First-principles data

Q: What does PBEsol on r²SCAN geometries give for Ge on Ti's site in amorphous TiB2 (mean over sites) (remark: not checked against measurements; a learned potential made the glass)?
A: The substitution energy with bulk Ge and bulk Ti as reference states is 3.46 eV.

Q: What does rev-vdW-DF2 give for Pt(111) with one Pt atom 4.6 Å below the surface replaced by H (H at the side of the vacancy, vacancy formation included) (remark: this method missed its lab check on pure metals)?
A: The substitutional formation energy of H on the Pt site relative to ½ H2(g) and bulk Pt is 0.68 eV.